{"formula": "FeCo₃Ga₂", "sg": "P3̄m1, trigonal", "xc": "r²SCAN with spin–orbit coupling", "magnetic anisotropy constant K [MJ/m³]": -0.17, "magnetocrystalline anisotropy (MCA) [meV per magnetic atom]": -0.018}
{"formula": "LaFe₂C₂", "sg": "Fddd, orthorhombic", "xc": "r²SCAN with spin–orbit coupling", "magnetic anisotropy constant K [MJ/m³]": 0.068, "magnetocrystalline anisotropy (MCA) [meV per magnetic atom]": 0.013}